Relaxed structures from a DFT study of B on Ga's site at the Ga core of the 30° Shockley partial in GaSb (F-43m)

They can include metastable forms and reference structures, such as a clean host or a free molecule. Learned potentials proposed many of the starting structures, and made any amorphous part.

The defect in the dipole's cell (BGa287Sb288, charge -2), relaxed in r2SCAN:
576
Lattice="23.1983 -21.2788 1.0439 21.9976 21.2788 -0.9209 0 0 17.3492" pbc="T T T"
Sb 13.519 10.184 -0.39
Ga 31.092 11.024 -0.289
Sb 18.607 6.636 -0.189
Sb 26.134 6.622 -0.161
Ga 21.116 7.512 -0.156
Ga 28.623 7.508 -0.229
Sb 21.088 10.168 -0.171
Sb 28.595 10.155 -0.225
Ga 23.593 11.047 -0.167
Ga 16.042 11.061 -0.243
Sb 16.071 13.728 -0.216
Ga 26.094 14.587 -0.161
Sb 23.741 3.086 -0.061
Ga 18.679 3.981 -0.109
Ga 26.241 3.971 -0.085
Sb 23.595 13.703 -0.13
Ga 18.593 14.602 -0.141
Sb 26.121 17.242 -0.081
Sb 18.657 17.261 -0.05
Ga 21.179 18.155 -0.022
Sb 21.351 -0.45 0.082
Ga 16.463 0.447 0.075
Ga 23.842 0.433 0.059
Sb 19.009 -3.989 0.235
Sb 14.021 -0.49 0.175
Ga 14.041 -3.15 0.323
Ga 29.068 -3.093 0.256
Sb 34.226 -3.868 0.427
Ga 11.611 -6.833 0.509
Ga 34.212 -6.555 0.533
Sb 11.629 -4.219 0.518
Sb 9.089 -7.615 0.653
Ga 6.611 -3.138 0.777
Ga 36.757 -3.008 0.942
Sb 6.647 -0.462 0.936
Ga 4.21 0.475 1.042
Sb 44.59 -0.458 1.178
Ga 42.115 0.449 1.244
Sb 4.553 3.116 1.282
Ga 7.111 3.981 1.35
Sb 36.917 -0.348 1.406
Sb 7.178 6.645 1.465
Ga 37.225 4.067 1.676
Sb 37.351 6.698 1.661
Ga 9.717 7.503 1.683
Sb 12.367 3.037 1.842
Ga 32.387 7.487 1.842
Ga 12.256 11.105 1.752
Sb 14.811 6.633 1.868
Sb 29.886 6.643 1.928
Sb 32.36 10.141 1.856
Sb 17.312 10.179 1.938
Sb 10.366 -0.675 2.018
Ga 14.867 3.971 1.974
Ga 30.017 3.998 2.02
Sb 22.377 6.624 2.021
Ga 17.327 7.518 1.964
Ga 24.877 7.504 2.009
Sb 24.844 10.157 1.997
Ga 27.341 11.035 1.954
Ga 19.826 11.056 1.996
Sb 19.841 13.715 2.031
Sb 27.335 13.685 1.986
Sb 32.524 -0.427 2.112
Sb 19.955 3.09 2.081
Sb 27.524 3.095 2.089
Sb 34.69 3.326 2.059
Ga 22.456 3.97 2.088
Ga 22.351 14.598 2.05
Sb 22.401 17.254 2.139
Ga 24.908 18.151 2.116
Sb 25.15 -0.448 2.215
Ga 27.644 0.442 2.17
Ga 22.753 -17.266 2.333
Sb 17.616 -0.453 2.302
Ga 12.739 0.436 2.292
Ga 20.103 0.441 2.252
Sb 20.25 -18.165 2.372
Sb 22.83 -14.611 2.421
Ga 25.342 -13.726 2.43
Ga 22.835 -6.639 2.439
Sb 22.779 -3.985 2.372
Ga 17.755 -3.106 2.405
Ga 25.283 -3.1 2.375
Ga 17.847 -13.708 2.493
Sb 17.85 -11.062 2.522
Sb 25.369 -11.068 2.462
Ga 20.349 -10.176 2.471
Ga 27.885 -10.186 2.51
Sb 20.332 -7.524 2.457
Sb 27.881 -7.525 2.485
Ga 15.315 -6.67 2.547
Sb 15.276 -4.018 2.498
Sb 30.356 -3.97 2.467
Ga 32.861 -3.043 2.526
Ga 30.396 -6.631 2.568
Ga 10.339 -3.263 2.625
Sb 32.943 -11.094 2.673
Ga 12.847 -10.232 2.667
Sb 12.835 -7.59 2.701
Sb 35.479 -7.492 2.736
Ga 34.788 0.737 2.666
Ga 7.832 -6.725 2.83
Sb 7.846 -4.082 2.89
Ga 38.007 -6.634 2.983
Ga 8.102 0.452 2.996
Sb 38.059 -3.968 3.078
Ga 40.609 -3.119 3.173
Sb 3.045 -0.461 3.217
Ga 0.571 0.454 3.282
Sb 40.879 -0.464 3.397
Ga 38.415 0.413 3.502
Sb 8.422 3.07 3.504
Sb 38.535 3.099 3.73
Ga 36.061 7.484 3.849
Ga 10.993 3.88 3.937
Sb 10.993 6.573 3.883
Sb 13.519 10.184 3.948
B 33.613 4.166 3.99
Sb 33.59 6.476 3.978
Ga 13.511 7.503 4.01
Ga 31.1 11.039 4.023
Sb 31.458 3.218 4.126
Sb 18.599 6.63 4.149
Ga 28.637 7.516 4.11
Sb 28.6 10.165 4.11
Ga 16.038 11.069 4.094
Sb 16.06 13.739 4.122
Sb 16.158 3.089 4.185
Ga 18.672 3.972 4.231
Ga 26.222 3.969 4.231
Sb 26.145 6.624 4.171
Ga 21.109 7.509 4.182
Sb 21.088 10.167 4.165
Ga 23.594 11.05 4.17
Sb 23.605 13.707 4.205
Ga 18.583 14.604 4.204
Ga 26.109 14.593 4.173
Ga 31.351 0.499 4.299
Sb 23.731 3.086 4.263
Sb 18.638 17.262 4.301
Sb 26.158 17.252 4.252
Ga 21.156 18.154 4.323
Sb 21.401 -0.455 4.403
Sb 28.869 -0.395 4.387
Ga 16.297 0.444 4.442
Ga 23.887 0.434 4.376
Sb 23.981 -18.162 4.496
Ga 26.506 -17.267 4.506
Ga 21.51 -3.109 4.532
Ga 19.017 -17.265 4.56
Sb 19.084 -14.609 4.64
Sb 26.592 -14.609 4.601
Ga 21.584 -13.719 4.6
Sb 21.603 -11.062 4.633
Ga 24.111 -10.175 4.629
Sb 24.101 -7.517 4.614
Ga 19.067 -6.659 4.629
Ga 26.614 -6.63 4.64
Sb 19.018 -4.004 4.568
Sb 26.57 -3.968 4.563
Ga 29.081 -3.055 4.602
Sb 13.8 -0.485 4.566
Ga 29.118 -13.728 4.668
Sb 29.157 -11.062 4.69
Ga 16.578 -10.22 4.703
Sb 16.573 -7.563 4.697
Ga 14.014 -3.13 4.663
Sb 14.086 -11.146 4.797
Ga 31.684 -10.174 4.817
Sb 31.701 -7.496 4.759
Sb 34.247 -3.867 4.76
Ga 11.549 -6.656 4.854
Ga 34.22 -6.554 4.867
Sb 11.526 -3.987 4.87
Sb 9.078 -7.591 4.98
Ga 6.671 -3.15 5.106
Sb 6.913 -0.484 5.212
Ga 34.882 0.738 5.162
Ga 36.804 -3.05 5.253
Ga 4.413 0.45 5.334
Sb 44.502 -0.456 5.55
Ga 42.024 0.452 5.63
Sb 4.58 3.107 5.611
Sb 37.166 -0.422 5.69
Ga 7.124 3.975 5.672
Sb 34.742 3.317 5.84
Sb 7.189 6.641 5.791
Ga 37.274 4.074 5.874
Sb 37.367 6.704 5.991
Ga 9.723 7.501 6.016
Ga 32.379 7.494 6.137
Ga 12.256 11.104 6.089
Sb 12.327 3.022 6.196
Sb 14.799 6.62 6.211
Sb 32.357 10.146 6.158
Ga 14.845 3.952 6.32
Ga 30.018 3.997 6.258
Sb 29.882 6.643 6.275
Ga 17.318 7.511 6.302
Ga 24.879 7.503 6.339
Sb 17.309 10.174 6.271
Sb 24.842 10.155 6.333
Ga 27.34 11.031 6.291
Ga 19.825 11.051 6.332
Sb 27.328 13.68 6.33
Sb 32.762 -0.359 6.415
Sb 19.96 3.09 6.415
Sb 27.519 3.097 6.381
Ga 22.46 3.97 6.422
Sb 22.379 6.624 6.354
Sb 19.846 13.709 6.363
Ga 22.355 14.597 6.382
Ga 24.918 18.157 6.439
Ga 20.128 0.441 6.546
Ga 27.593 0.445 6.541
Sb 22.411 17.254 6.465
Sb 17.648 -0.459 6.572
Sb 25.114 -0.451 6.575
Sb 20.228 -18.163 6.718
Ga 22.739 -17.265 6.679
Sb 22.776 -3.986 6.713
Ga 17.758 -3.111 6.727
Ga 25.278 -3.102 6.711
Sb 22.823 -14.609 6.761
Ga 17.857 -13.7 6.824
Ga 25.335 -13.718 6.769
Sb 25.37 -11.06 6.799
Ga 20.352 -10.173 6.808
Ga 27.889 -10.176 6.848
Sb 20.33 -7.522 6.8
Sb 27.893 -7.512 6.821
Ga 22.833 -6.639 6.778
Sb 15.28 -4.023 6.815
Sb 30.387 -3.943 6.799
Ga 12.578 0.427 6.789
Sb 17.854 -11.056 6.861
Ga 15.321 -6.675 6.868
Ga 30.412 -6.612 6.899
Ga 32.899 -2.999 6.851
Sb 32.944 -11.097 7.01
Ga 12.847 -10.237 6.959
Sb 12.839 -7.597 6.961
Sb 35.474 -7.494 7.077
Ga 10.307 -3.257 7.148
Ga 7.824 -6.735 7.173
Ga 38 -6.636 7.332
Sb 7.821 -4.095 7.263
Sb 38.042 -3.97 7.439
Ga 40.584 -3.108 7.525
Sb 3.1 -0.453 7.476
Ga 7.931 0.475 7.501
Ga 0.624 0.456 7.559
Sb 10.29 -0.667 7.764
Sb 40.758 -0.444 7.794
Ga 38.27 0.49 7.946
Sb 8.382 3.087 7.86
Sb 38.439 3.149 8.054
Ga 33.641 4.02 8.215
Sb 10.984 6.577 8.226
Ga 36.108 7.566 8.18
Ga 10.971 3.888 8.289
Sb 33.624 6.669 8.305
Ga 13.505 7.504 8.349
Sb 13.519 10.183 8.284
Ga 31.092 11.025 8.341
Sb 28.596 10.153 8.446
Ga 16.041 11.061 8.43
Sb 16.177 3.085 8.518
Sb 31.182 3.131 8.472
Ga 26.241 3.971 8.55
Sb 18.606 6.637 8.484
Sb 26.134 6.623 8.509
Ga 21.115 7.512 8.517
Ga 28.624 7.505 8.453
Sb 21.087 10.168 8.503
Ga 23.593 11.047 8.508
Sb 16.07 13.727 8.454
Sb 23.594 13.703 8.544
Ga 18.593 14.601 8.534
Ga 26.094 14.587 8.512
Ga 31.411 0.489 8.552
Sb 23.739 3.087 8.593
Ga 18.678 3.982 8.564
Sb 26.12 17.242 8.594
Sb 18.657 17.259 8.624
Sb 28.921 -0.441 8.683
Ga 16.462 0.447 8.748
Ga 23.841 0.434 8.725
Ga 21.178 18.156 8.652
Sb 23.992 -18.162 8.825
Ga 26.516 -17.268 8.833
Sb 14.02 -0.49 8.848
Sb 21.351 -0.449 8.752
Ga 18.961 -17.269 8.891
Sb 26.596 -14.61 8.929
Ga 21.574 -13.726 8.94
Sb 24.099 -7.526 8.95
Sb 19.009 -3.988 8.907
Sb 26.56 -3.984 8.896
Ga 21.503 -3.101 8.869
Ga 29.071 -3.091 8.932
Sb 19.069 -14.613 8.981
Ga 29.124 -13.738 8.999
Sb 21.599 -11.069 8.97
Sb 29.158 -11.069 9.025
Ga 16.594 -10.186 9.041
Ga 24.107 -10.183 8.967
Sb 16.57 -7.536 9.037
Ga 19.064 -6.642 8.968
Ga 26.611 -6.642 8.974
Ga 14.041 -3.15 8.994
Sb 14.096 -11.066 9.133
Sb 31.694 -7.497 9.097
Sb 34.233 -3.872 9.103
Ga 31.681 -10.177 9.153
Ga 11.612 -6.833 9.178
Ga 34.212 -6.557 9.208
Sb 11.629 -4.219 9.189
Sb 9.089 -7.615 9.305
Ga 6.61 -3.138 9.451
Ga 36.774 -3.036 9.614
Sb 6.646 -0.462 9.611
Ga 4.209 0.475 9.717
Sb 44.589 -0.457 9.852
Ga 42.112 0.448 9.917
Sb 4.549 3.116 9.959
Ga 7.107 3.981 10.027
Sb 36.933 -0.39 10.085
Sb 7.177 6.644 10.14
Ga 37.298 4.057 10.294
Sb 37.35 6.695 10.332
Ga 9.716 7.502 10.358
Ga 12.255 11.101 10.427
Sb 12.368 3.037 10.517
Sb 34.815 3.221 10.455
Sb 14.811 6.633 10.543
Ga 32.362 7.561 10.477
Sb 32.346 10.197 10.503
Ga 14.869 3.971 10.649
Sb 29.888 6.637 10.61
Ga 17.327 7.519 10.639
Sb 17.312 10.18 10.613
Ga 27.344 11.036 10.625
Sb 10.366 -0.676 10.692
Sb 27.472 3.088 10.738
Ga 29.952 3.984 10.671
Sb 22.377 6.625 10.694
Ga 24.877 7.503 10.681
Sb 24.846 10.156 10.67
Ga 19.827 11.055 10.671
Sb 19.841 13.715 10.706
Sb 27.335 13.685 10.659
Ga 22.351 14.598 10.725
Sb 32.524 -0.433 10.798
Ga 27.628 0.435 10.837
Sb 19.96 3.092 10.751
Ga 22.463 3.971 10.753
Sb 22.4 17.255 10.814
Ga 24.907 18.152 10.791
Sb 25.137 -0.455 10.885
Ga 20.105 0.443 10.924
Sb 20.221 -18.164 11.035
Ga 22.732 -17.269 11.003
Sb 22.775 -3.988 11.045
Ga 25.277 -3.107 11.046
Sb 17.618 -0.449 10.975
Ga 12.739 0.436 10.966
Sb 22.824 -14.613 11.095
Ga 25.338 -13.73 11.105
Sb 25.366 -11.071 11.136
Ga 20.351 -10.177 11.143
Sb 20.331 -7.525 11.131
Ga 22.833 -6.642 11.111
Sb 30.355 -3.977 11.143
Ga 17.758 -3.102 11.078
Ga 17.843 -13.708 11.167
Sb 17.853 -11.06 11.196
Ga 27.883 -10.19 11.183
Sb 27.879 -7.529 11.159
Ga 15.318 -6.662 11.219
Ga 30.395 -6.637 11.241
Sb 15.277 -4.011 11.171
Ga 32.864 -3.05 11.201
Sb 32.942 -11.096 11.348
Ga 12.852 -10.221 11.337
Ga 10.34 -3.265 11.298
Ga 34.809 0.721 11.33
Sb 12.837 -7.58 11.372
Sb 35.479 -7.497 11.411
Ga 7.835 -6.732 11.494
Sb 7.848 -4.088 11.56
Ga 38.01 -6.649 11.659
Ga 8.102 0.45 11.671
Sb 38.067 -3.989 11.753
Ga 40.612 -3.124 11.849
Sb 3.043 -0.46 11.892
Ga 0.568 0.454 11.957
Sb 40.885 -0.469 12.073
Ga 38.418 0.395 12.179
Sb 8.422 3.068 12.178
Sb 38.517 3.086 12.408
Ga 36.11 7.56 12.522
Ga 10.993 3.879 12.612
Sb 10.993 6.572 12.558
Sb 13.519 10.182 12.623
Ga 33.625 4.156 12.66
Sb 33.593 6.766 12.653
Ga 13.511 7.502 12.685
Ga 31.096 11.051 12.698
Sb 31.207 3.088 12.821
Sb 18.601 6.63 12.824
Sb 26.143 6.625 12.846
Ga 28.635 7.519 12.784
Sb 21.09 10.166 12.84
Sb 28.6 10.168 12.784
Ga 23.597 11.048 12.845
Ga 16.038 11.067 12.772
Sb 16.06 13.735 12.802
Ga 26.111 14.593 12.847
Sb 16.164 3.09 12.86
Sb 23.723 3.086 12.937
Ga 18.68 3.973 12.907
Ga 26.211 3.97 12.905
Ga 21.111 7.508 12.857
Sb 23.607 13.706 12.879
Ga 18.583 14.602 12.88
Sb 26.159 17.252 12.926
Ga 23.885 0.435 13.05
Ga 31.274 0.407 12.974
Sb 18.637 17.26 12.979
Ga 21.155 18.154 12.999
Sb 21.4 -0.452 13.077
Sb 28.806 -0.457 13.06
Ga 16.299 0.446 13.117
Sb 23.964 -18.162 13.169
Ga 19 -17.274 13.239
Ga 26.493 -17.269 13.18
Sb 19.022 -3.993 13.242
Sb 26.545 -3.998 13.237
Ga 21.513 -3.103 13.206
Sb 13.802 -0.483 13.241
Sb 19.076 -14.616 13.315
Sb 26.588 -14.612 13.275
Ga 21.576 -13.726 13.275
Ga 29.116 -13.731 13.343
Sb 21.597 -11.069 13.308
Ga 24.104 -10.187 13.303
Sb 24.09 -7.53 13.289
Ga 26.601 -6.653 13.314
Ga 19.078 -6.645 13.303
Ga 14.016 -3.127 13.338
Ga 29.05 -3.102 13.276
Sb 29.155 -11.065 13.364
Ga 16.605 -10.182 13.377
Sb 16.586 -7.535 13.371
Sb 31.699 -7.501 13.433
Sb 34.248 -3.877 13.436
Sb 14.12 -11.087 13.471
Ga 31.681 -10.178 13.492
Ga 11.55 -6.652 13.529
Ga 34.219 -6.561 13.541
Sb 11.527 -3.984 13.545
Sb 9.077 -7.582 13.655
Ga 6.674 -3.158 13.78
Ga 34.898 0.717 13.848
Ga 36.813 -3.078 13.928
Sb 6.914 -0.49 13.887
Ga 4.414 0.447 14.008
Sb 44.502 -0.456 14.226
Ga 42.023 0.451 14.308
Sb 4.578 3.106 14.281
Ga 7.122 3.974 14.344
Sb 37.177 -0.458 14.364
Sb 7.189 6.64 14.465
Ga 37.327 4.061 14.598
Sb 37.359 6.698 14.667
Ga 9.723 7.5 14.69
Sb 34.861 3.203 14.79
Ga 12.255 11.103 14.765
Sb 12.33 3.021 14.869
Sb 14.8 6.62 14.886
Sb 29.881 6.64 14.946
Ga 32.354 7.569 14.852
Sb 17.311 10.173 14.948
Sb 32.344 10.203 14.862
Ga 14.848 3.952 14.995
Ga 29.942 3.987 14.967
Sb 22.38 6.624 15.031
Ga 17.319 7.51 14.978
Ga 24.879 7.501 15.016
Sb 24.845 10.154 15.009
Ga 19.827 11.049 15.007
Ga 27.342 11.033 14.967
Sb 19.847 13.708 15.039
Sb 27.329 13.681 15.005
Sb 32.745 -0.375 15.072
Sb 19.967 3.092 15.094
Sb 27.464 3.088 15.081
Ga 22.468 3.97 15.106
Ga 22.357 14.596 15.056
Sb 22.413 17.254 15.14
Ga 24.919 18.156 15.114
Sb 17.65 -0.455 15.248
Ga 20.131 0.442 15.224
Ga 27.577 0.434 15.221
Sb 25.101 -0.458 15.253
Sb 20.21 -18.163 15.405
Ga 22.725 -17.268 15.359
Sb 22.819 -14.612 15.436
Ga 25.332 -13.722 15.444
Sb 22.77 -3.991 15.389
Ga 17.761 -3.107 15.403
Ga 25.27 -3.11 15.388
Ga 17.85 -13.705 15.5
Sb 17.854 -11.058 15.536
Sb 25.367 -11.064 15.475
Ga 20.351 -10.176 15.484
Ga 27.886 -10.182 15.523
Sb 20.328 -7.524 15.475
Sb 27.888 -7.519 15.496
Ga 15.324 -6.667 15.545
Ga 22.83 -6.644 15.454
Sb 15.282 -4.017 15.491
Sb 30.377 -3.956 15.473
Ga 32.89 -3.01 15.52
Ga 12.579 0.426 15.464
Ga 12.851 -10.225 15.639
Sb 12.841 -7.586 15.639
Ga 30.408 -6.621 15.574
Sb 32.943 -11.098 15.685
Sb 35.473 -7.495 15.753
Ga 10.309 -3.259 15.824
Ga 7.828 -6.743 15.858
Sb 7.823 -4.101 15.942
Ga 37.999 -6.638 16.014
Sb 38.039 -3.972 16.127
Ga 40.581 -3.109 16.201
Sb 3.101 -0.453 16.151
Ga 0.625 0.455 16.234
Ga 7.932 0.474 16.175
Sb 10.291 -0.669 16.439
Sb 40.757 -0.444 16.471
Sb 8.383 3.086 16.532
Ga 38.271 0.497 16.613
Sb 38.445 3.153 16.795
Sb 10.984 6.577 16.9
Ga 36.107 7.566 16.858
Ga 10.972 3.888 16.961
Sb 33.623 6.669 16.978
Ga 13.505 7.505 17.024
Sb 31.177 3.127 17.145
Ga 33.641 4.02 17.056
Ga 31.406 0.484 17.215
Sb 16.178 3.085 17.193
Sb 28.917 -0.444 17.356
Sb 23.995 -18.162 17.497
Ga 26.518 -17.268 17.505
Ga 21.503 -3.101 17.547
Ga 18.968 -17.268 17.603
Sb 26.596 -14.61 17.603
Ga 21.574 -13.726 17.615
Sb 21.599 -11.069 17.647
Ga 24.107 -10.183 17.643
Sb 24.098 -7.526 17.626
Ga 19.064 -6.642 17.644
Ga 26.61 -6.643 17.65
Sb 26.558 -3.986 17.572
Sb 19.07 -14.612 17.657
Ga 29.125 -13.738 17.674
Sb 29.158 -11.069 17.7
Ga 16.593 -10.187 17.715
Sb 16.57 -7.537 17.713
Sb 14.096 -11.066 17.809
Ga 31.682 -10.176 17.828
Sb 31.694 -7.496 17.773
